Calculations on an O vacancy–Y complex (2 Y in place of 2 neighbouring Hf) near the interface between monoclinic HfO2(001) and amorphous SiO2 (0.2 Å from interface 1, on the monoclinic HfO2 side) with HSE06 (remark: one site in one model; shallow levels aren't counted; the defect moves or rebonds away from this site) yield a stable charge with the Fermi level at the VBM of monoclinic HfO2 of 2 e and a stable charge with the Fermi level at the CBM of monoclinic HfO2 of -2 e.